DFT (PBEsol) gives CaY$_2$Pd (space group P4/mmm, No. 123) a compression modulus of 44 GPa.

rVV10 gives TiP$_2$O$_6$F$_2$ (space group P$\bar{3}$, No. 147) a ΔH$_f$ of -2.66 eV atom⁻¹.